| Compound | Symmetry | System | Theory | Result |
|---|---|---|---|---|
| γ-TaNO(0 0 1) slab | - | slab thickness = 6.4 Å | r²SCAN | E_vac − E_CBM 3.9 eV |
| TiTaNb2C4(1 1 0) slab | P4mm | slab thickness = 8.8 Å | r²SCAN | γ_surf 1.6 J/m2 |